- P6₃mc ZnO (101̄0)/I4̄2d MgGeAs₂ (100) heterointerface: r²SCAN+rVV10 with HSE06 band edges hole barrier from ZnO into MgGeAs₂ -2.55 eV, electron barrier from MgGeAs₂ into ZnO -1.54 eV
- Nb₅Sn (space group C2/m, #12): r²SCAN volume 18.5 Å³ per atom
- 2D heterostructure ZrNBr/HfS₂: r²SCAN+rVV10 with HSE06 band edges electron barrier from HfS₂ into ZrNBr 0.470 eV
- Im3̄m Fe (100)/I4₁/amd ThCl₄ (001) interface: r²SCAN+rVV10 (remark: this method failed a lab check: work of separation) ideal work of separation 0.542 J/m2
- LaAlO₃ (101̄0)/Ag (001) interface: r²SCAN+rVV10 (remark: this method failed a lab check: a work of adhesion's change between two substrates) ideal work of separation 0.770 J/m2, work of adhesion (capped at twice the metal surface energy) 0.771 J/m2, Young contact angle θY 114 degrees
- P6₃/mmc MoS₂ (0001)/R3̄m B (101̄1) heterointerface: r²SCAN+rVV10 with HSE06 band edges hole barrier from MoS₂ into B -0.482 eV, electron barrier from B into MoS₂ -1.09 eV
- I4₁/amd TbAsO₄ (100)/I4̄2d CuGaS₂ (101) heterointerface: r²SCAN+rVV10 with HSE06 band edges (remark: 4f levels left out) hole barrier from TbAsO₄ into CuGaS₂ -3.64 eV, electron barrier from CuGaS₂ into TbAsO₄ 0.174 eV
- Pna2₁ MgSiN₂ (010)/R3̄c Ga₂O₃ (011̄2) interface: r²SCAN+rVV10 ideal work of separation 3.47 J/m2, shortest nearest-neighbor distance across the interface 1.68 angstrom, interface dipole Δ -0.710 eV
- ScAu2Al (space group Fm-3m): r²SCAN shear modulus μ 22 GPa, Young's modulus of elasticity 64 GPa
- P6₃/mmc Zr (0001)/P3̄m1 Nd₂O₂S (0001) interface: r²SCAN+rVV10 shortest nearest-neighbor distance across the interface 2.06 angstrom, interface dipole Δ 1.92 eV
- R3̄m Bi (011̄2)/Imm2 Cu₂SnTe₃ (010) interface: r²SCAN+rVV10 ideal work of separation 0.347 J/m2, shortest nearest-neighbor distance across the interface 3.24 angstrom, contact potential across the interface -0.534 eV
- Cmcm BaZnOS(011) on R3m InSe(0001): r²SCAN+rVV10 with HSE06 band edges hole barrier from BaZnOS into InSe 0.617 eV, electron barrier from InSe into BaZnOS 2.87 eV
- Fm3̄m Na₂S (110)/Fd3̄m Mg₂GeO₄ (110) heterointerface: r²SCAN+rVV10 with HSE06 band edges hole barrier from Na₂S into Mg₂GeO₄ 1.56 eV, electron barrier from Mg₂GeO₄ into Na₂S -0.107 eV
- Im3̄m Cs (110)/R3̄m RbSmO₂ (0001) interface: r²SCAN+rVV10 (remark: this method failed a lab check: work of separation) ideal work of separation 0.0708 J/m2
- Pbcm PbO (100) covered by Pm3̄m PrHg (111): r²SCAN+rVV10 with HSE06 band edges (remark: this method failed a lab check: a barrier's change between two metals on one substrate; 4f levels left out) n-type Schottky barrier 0.0426 eV, p-type Schottky barrier 2.86 eV
- BP (001) covered by PtGe: r²SCAN with HSE06 band edges (remark: this method failed a lab check: a barrier's change between two contacts on one III–V crystal; this method failed a lab check: a barrier's change between two nitrides or other such compounds on Si or Ge) n-type Schottky barrier 1.25 eV, p-type Schottky barrier 0.695 eV